At the r2SCAN level, an O vacancy with 2 N in place of 2 O beside it near the interface of orthorhombic HfO2(100) on amorphous SiO2 (depth into orthorhombic HfO<sub>2</sub> from interface 1: 0.3 Å) (remark: one site in one model; the defect moves or rebonds away from this site; includes a wider rearrangement of the stack; not checked against measurements) shows a passivation reaction energy (negative if exothermic) exchanging atoms with N2 molecules and O2 molecules (Fermi level at mid-gap of orthorhombic HfO2) of 5.00 eV.